Computed values

GGA-PBEsol run on Co1 Pd2 Pt1 Te6 in R-3, no. 148, at 0.5 gigapascals (remark: doubtful) finished: density of states within about 0.2 eV of the Fermi level = 0.477 states/eV per atom